Simulation summary

When B$_2$NAs (P3m1, No. 156) (on the lattice of B2NP) is calculated with DFT (PBEsol) (remark: without LO-TO splitting), the highest optical phonon frequency at Γ is 1051 cm⁻¹.
When WTiO$_4$ (Cmmm, No. 65) is calculated with DFT (PBE) (remark: without LO-TO splitting), the highest optical phonon frequency at Γ is 661 cm⁻¹.